First-principles data

CdCl$_2$ (space group R$\bar{3}$m), freestanding sheet, 3 layers
functional: r2SCAN+D3(BJ)
cleaving energy: 0.20 J/m²

WMoO6 (space group Pm), sheet, 1 layer
functional: r2SCAN+rVV10
cleaving energy: 0.43 J/m²

Sc2BiSbTe6 (space group Pm), sheet, 1 layer
functional: PET-OMat-S+D3(BJ) (machine-learned potential)
cleaving energy: 0.51 J/m²

TiCl$_2$ (space group R3m), freestanding sheet, 1 layer
functional: r2SCAN+D3(BJ)
cleaving energy: 0.32 J/m²

CaBiBS$_4$ (space group C2/m), freestanding sheet, 2 layers
functional: rVV10
cleaving energy: 0.46 J/m²

ZrSnS4 (space group C2/c), sheet, 2 layers
functional: PET-OMat-S+D3(BJ) (machine-learned potential)
cleaving energy: 0.37 J/m²

Mo$_3$Re$_2$S$_7$Te$_3$ (space group Cm), freestanding sheet, 1 layer
functional: r2SCAN+D3(BJ)
cleaving energy: 0.46 J/m²

RuS (space group P4/nmm), sheet, 2 layers
functional: r2SCAN+D3(BJ)
cleaving energy: 0.54 J/m²

CdI$_2$ (space group P$\bar{3}$m1), freestanding sheet, 2 layers
functional: rVV10
cleaving energy: 0.28 J/m²

BSe (space group R3m), freestanding sheet, 2 layers
functional: r2SCAN+D3(BJ)
remark: doubtful: the cell may not be fully relaxed
cleaving energy: 0.31 J/m²

Sn$_2$PtSe$_6$ (space group R$\bar{3}$), freestanding sheet, 2 layers
functional: r2SCAN+rVV10
cleaving energy: 0.30 J/m²

Lu$_2$PbCl$_2$ (space group R$\bar{3}$m), freestanding sheet, 3 layers
functional: r2SCAN+D3(BJ)
cleaving energy: 0.25 J/m²

YHBrI (space group P-3m1), sheet, 2 layers
functional: rVV10
cleaving energy: 0.29 J/m²

TiMoS$_4$ (space group Cm), freestanding sheet, 1 layer
functional: rev-vdW-DF2
cleaving energy: 0.40 J/m²

Na2PtI6 (space group R-3), sheet, 1 layer
functional: PET-OMat-S+D3(BJ) (machine-learned potential)
cleaving energy: 0.28 J/m²

Sn$_4$GeS$_5$Se$_5$ (space group Cm), freestanding sheet, 2 layers
functional: r2SCAN+D3(BJ)
cleaving energy: 0.33 J/m²

Cu$_2$CrSe$_4$ (space group I$\bar{4}$2m), freestanding sheet, 2 layers
functional: rVV10
cleaving energy: 0.47 J/m²

orthorhombic SnSe (space group Pnma), freestanding sheet, 3 layers
functional: rev-vdW-DF2
cleaving energy: 0.47 J/m²

Sc$_4$C$_2$F$_3$ (space group P$\bar{3}$m1), freestanding sheet, 1 layer
functional: BEEF-vdW
cleaving energy: 0.22 J/m²

CaMgSbI (space group R$\bar{3}$m), freestanding sheet, 1 layer
functional: rVV10
cleaving energy: 0.24 J/m²

SnPO$_3$F (space group P2$_1$/c), freestanding sheet, 2 layers
functional: rVV10
cleaving energy: 0.39 J/m²

TaGaOCl4 (space group C2), sheet, 2 layers
functional: rVV10
cleaving energy: 0.28 J/m²

Sc$_2$Sb$_2$Se$_3$Te$_3$ (space group Cm), freestanding sheet, 3 layers
functional: rVV10
cleaving energy: 0.52 J/m²

Te$_2$As$_2$S (space group R$\bar{3}$m), freestanding sheet, 2 layers
functional: r2SCAN+D3(BJ)
cleaving energy: 0.36 J/m²